Calculated properties

Within HSE06, hafnium replacing aluminum neighboring calcium replacing aluminum in AlN (charge -1, spin 1/2, about C1 symmetry, nucleus: Al with 4 N at 1.89 to 1.92 Å, 2.99 Å from the atom with the most spin) (remark: the isotropic part lacks core polarization) is found to have an aluminum-27 A-tensor principal value closest to zero of 6.85 MHz, an intermediate-magnitude principal value of the ²⁷Al hyperfine tensor of 6.88 MHz and an aluminum-27 A-tensor principal value with the largest magnitude of 28.3 MHz.